DFT results

Compound & Case & Method & Remark & Result \\
\hline
reduced-density amorphous InGaZnO4 (ρ = 5.24 g cm⁻³) & Zn atom (bonded to 4 O at 1.96 to 2.00 Å), non-defective cell, melt-quench realization 2 & HSE06 on r2SCAN geometries & such values missed their lab check; a learned potential made the glass & C_Q(⁶⁷Zn) 26.4 MHz \\
amorphous In-Zn mixed oxide with a molar In-to-Zn ratio of 1:3 & Zn atom (bonded to 3 O and 1 H; to 4 O without the defect; 1.73 Å from the defect) at an O vacancy holding one H (charge -1; as H on metal; the missing O was bonded to 3 In and 1 Zn; nearest metals In at 1.7 Å, Zn at 2.0 Å, Zn at 2.2 Å, Zn at 2.7 Å and Zn at 3.0 Å) & LAK on r2SCAN geometries & such values missed their lab check; a learned potential made the glass; it may ionize in a larger cell; metals trap two of the electrons, and in HSE06 such forms are almost never as stable as charge +1 & C_Q(⁶⁷Zn) 15.2 MHz \\
amorphous mixed oxide of indium, gallium and zinc in the atomic proportions 2:1:3 & Zn atom (bonded to 5 O; 3.73 Å from the defect) at an O vacancy holding one H (charge -1; as H on metal; the missing O was bonded to 1 In, 2 Ga and 1 Zn; nearest metals Ga at 1.3 Å, In at 1.7 Å, Zn at 2.7 Å, Ga at 3.1 Å and Zn at 3.3 Å) & HSE06 on r2SCAN geometries & such values missed their lab check; a learned potential made the glass; metals trap two of the electrons, and in HSE06 such forms are almost never as stable as charge +1 & C_Q(⁶⁷Zn) 15.1 MHz \\
amorphous In-Ga-Zn oxide (In:Ga:Zn = 3:1:1) & Zn atom (bonded to 4 O at 1.90 to 2.14 Å), defect-free, quenched sample 4 & r2SCAN with semicore states & such values missed their lab check; a learned potential made the glass & C_Q(⁶⁷Zn) 26.5 MHz \\
amorphous In-Zn mixed oxide with a molar In-to-Zn ratio of 1:1 & Zn atom (bonded to 4 O; 2.99 Å from the defect) at an O vacancy (charge +2; the missing O was bonded to 2 In and 2 Zn; nearest metals Zn at 2.1 Å, In at 2.3 Å, In at 2.5 Å, Zn at 3.0 Å and Zn at 3.1 Å) & LAK on r2SCAN geometries & such values missed their lab check; a learned potential made the glass & C_Q(⁶⁷Zn) -13.1 MHz \\
amorphous mixed oxide of indium, gallium and zinc in the atomic proportions 3:1:2 & Zn atom (bonded to 4 O; 3.66 Å from the defect) at an O vacancy holding one H (charge +1; as H on metal; the missing O was bonded to 1 In, 1 Ga and 2 Zn; nearest metals Ga at 1.7 Å, In at 2.2 Å, Zn at 2.9 Å, Zn at 3.0 Å and Zn at 3.0 Å) & DFT-r2SCAN & such values missed their lab check; a learned potential made the glass; includes a lasting rearrangement of the glass & C_Q(⁶⁷Zn) 17.7 MHz; quadrupolar asymmetry 0.62 \\
amorphous In-Ga-Zn oxide (In:Ga:Zn = 1:2:1) & Zn atom (bonded to 4 O; 3.33 Å from the defect) at an O vacancy (charge +2; the missing O was bonded to 3 Ga; nearest metals Ga at 2.5 Å, Ga at 2.7 Å, Ga at 3.3 Å, Zn at 3.3 Å and Zn at 3.4 Å) & HSE06 on r2SCAN geometries & such values missed their lab check; a learned potential made the glass; includes a lasting rearrangement of the glass; the sign means little, as η is near 1 & C_Q(⁶⁷Zn) 27.8 MHz \\
amorphous Ga-Zn mixed oxide with a molar Ga-to-Zn ratio of 1:1 & Zn atom (bonded to 4 O; 3.75 Å from the defect) at an O vacancy holding two H (charge +2; as one H on metal and a hydroxyl; the missing O was bonded to 2 Ga and 1 Zn; nearest metals Ga at 1.7 Å, Ga at 2.1 Å, Zn at 2.2 Å, Zn at 3.3 Å and Zn at 3.5 Å) & LAK on r2SCAN geometries & such values missed their lab check; a learned potential made the glass & C_Q(⁶⁷Zn) 30.7 MHz \\
amorphous In-Ga-Zn oxide (In:Ga:Zn = 2:1:2) & Zn atom (bonded to 4 O at 1.88 to 2.13 Å), defect-free, quenched sample 1 & r2SCAN with semicore states & such values missed their lab check; a learned potential made the glass; the sign means little, as η is near 1 & C_Q(⁶⁷Zn) 43.1 MHz \\
amorphous mixed oxide of indium, gallium and zinc in the atomic proportions 1:1:4 & Zn atom (bonded to 4 O; 3.16 Å from the defect) at an O vacancy holding one H (charge +1; as H on metal; the missing O was bonded to 1 Ga and 3 Zn; nearest metals Ga at 1.7 Å, Zn at 1.9 Å, Zn at 2.5 Å, Zn at 2.6 Å and Zn at 3.2 Å) & LAK on r2SCAN geometries & such values missed their lab check; a learned potential made the glass; includes a lasting rearrangement of the glass & C_Q(⁶⁷Zn) 48.8 MHz \\
amorphous Ga-Zn mixed oxide with a molar Ga-to-Zn ratio of 1:2 & Zn atom (bonded to 4 O; 3.58 Å from the defect) at interstitial H (charge -1; as H on metal; nearest metals Zn at 1.6 Å, Zn at 1.6 Å, Zn at 2.6 Å, Zn at 2.8 Å and Zn at 3.5 Å) & HSE06 on r2SCAN geometries & such values missed their lab check; a learned potential made the glass; usually not the lowest form at this charge; includes a lasting rearrangement of the glass & C_Q(⁶⁷Zn) -23.1 MHz \\
amorphous In-Zn oxide (In:Zn = 1:2) & Zn atom (bonded to 4 O at 1.93 to 2.04 Å), defect-free, quenched sample 1 & DFT-r2SCAN & such values missed their lab check; a learned potential made the glass & C_Q(⁶⁷Zn) 32.0 MHz; quadrupolar asymmetry 0.40 \\
amorphous Ga-Zn mixed oxide with a molar Ga-to-Zn ratio of 1:5 & Zn atom (bonded to 4 O; 3.81 Å from the defect) at an O vacancy holding one H (charge +1; as H on metal; the missing O was bonded to 4 Zn; nearest metals Zn at 1.7 Å, Zn at 2.1 Å, Zn at 2.8 Å, Zn at 3.2 Å and Zn at 3.6 Å) & HSE06 on r2SCAN geometries & such values missed their lab check; a learned potential made the glass; includes a lasting rearrangement of the glass; the sign means little, as η is near 1 & C_Q(⁶⁷Zn) -10.7 MHz \\
amorphous mixed oxide of indium, gallium and zinc in the atomic proportions 1:3:2 & Zn atom (bonded to 5 O; 3.56 Å from the defect) at an O vacancy (charge +2; the missing O was bonded to 1 In, 1 Ga and 2 Zn; nearest metals In at 2.4 Å, Zn at 2.5 Å, Zn at 2.8 Å, Ga at 3.0 Å and Ga at 3.3 Å) & LAK on r2SCAN geometries & such values missed their lab check; a learned potential made the glass & C_Q(⁶⁷Zn) 17.3 MHz \\
amorphous mixed oxide of indium, gallium and zinc in the atomic proportions 4:2:3 & Zn atom (bonded to 4 O; 2.89 Å from the defect) at an O vacancy holding one H (charge -1; as H on metal; the missing O was bonded to 1 In, 1 Ga and 2 Zn; nearest metals In at 1.4 Å, In at 2.1 Å, In at 2.1 Å, Zn at 3.0 Å and Ga at 3.4 Å) & LAK on r2SCAN geometries & such values missed their lab check; a learned potential made the glass; metals trap two of the electrons, and in HSE06 such forms are almost never as stable as charge +1 & C_Q(⁶⁷Zn) 37.8 MHz \\
amorphous In-Zn mixed oxide with a molar In-to-Zn ratio of 2:1 & Zn atom (bonded to 4 O; 3.89 Å from the defect) at an O vacancy holding one H (charge +1; as H on metal; the missing O was bonded to 3 In and 1 Zn; nearest metals Zn at 1.8 Å, In at 2.1 Å, In at 2.3 Å, In at 2.6 Å and In at 3.4 Å) & DFT-r2SCAN & such values missed their lab check; a learned potential made the glass & C_Q(⁶⁷Zn) -17.4 MHz; quadrupolar asymmetry 0.31 \\
amorphous mixed oxide of indium, gallium and zinc in the atomic proportions 1:3:6 & Zn atom (bonded to 4 O; 3.89 Å from the defect) at interstitial H (charge +1; as a hydroxyl; nearest metals Ga at 2.4 Å, Zn at 2.6 Å, Zn at 2.7 Å, Zn at 2.8 Å and Ga at 3.2 Å) & DFT-r2SCAN & such values missed their lab check; a learned potential made the glass & C_Q(⁶⁷Zn) 15.7 MHz; quadrupolar asymmetry 0.50 \\
amorphous mixed oxide of indium, gallium and zinc in the atomic proportions 2:3:1 & Zn atom (bonded to 4 O; 3.48 Å from the defect) at an O vacancy holding one H (charge +1; as H on metal; the missing O was bonded to 1 In and 2 Ga; nearest metals Ga at 2.0 Å, In at 2.0 Å, Ga at 2.4 Å, Ga at 3.5 Å and Zn at 3.5 Å) & HSE06 on r2SCAN geometries & such values missed their lab check; a learned potential made the glass & C_Q(⁶⁷Zn) 27.5 MHz \\
amorphous mixed oxide of indium, gallium and zinc in the atomic proportions 2:1:1 & Zn atom (bonded to 4 O; to 5 O without the defect; 2.22 Å from the defect) at an O vacancy (charge 0; the missing O was bonded to 2 In, 1 Ga and 1 Zn; nearest metals Ga at 1.7 Å, In at 2.0 Å, In at 2.2 Å, Zn at 2.2 Å and Zn at 3.1 Å) & DFT-r2SCAN & such values missed their lab check; a learned potential made the glass; it may ionize in a larger cell & C_Q(⁶⁷Zn) 19.0 MHz; quadrupolar asymmetry 0.88 \\
amorphous mixed oxide of indium, gallium and zinc in the atomic proportions 5:1:3 & Zn atom (bonded to 5 O; 3.77 Å from the defect) at an O vacancy holding one H (charge +1; as H on metal; the missing O was bonded to 3 In and 1 Zn; nearest metals Zn at 1.6 Å, In at 2.1 Å, In at 2.6 Å, Zn at 3.0 Å and In at 3.0 Å) & DFT-r2SCAN & such values missed their lab check; a learned potential made the glass & C_Q(⁶⁷Zn) 16.8 MHz; quadrupolar asymmetry 0.77 \\
amorphous mixed oxide of indium, gallium and zinc in the atomic proportions 1:1:2 & Zn atom (bonded to 4 O; 3.12 Å from the defect) at an O vacancy holding one H (charge -1; as H on metal; the missing O was bonded to 1 In, 1 Ga and 2 Zn; nearest metals In at 1.7 Å, In at 2.1 Å, Zn at 2.2 Å, Ga at 2.7 Å and Zn at 3.2 Å) & LAK on r2SCAN geometries & such values missed their lab check; a learned potential made the glass; metals trap two of the electrons, and in HSE06 such forms are almost never as stable as charge +1; includes a lasting rearrangement of the glass & C_Q(⁶⁷Zn) -16.2 MHz \\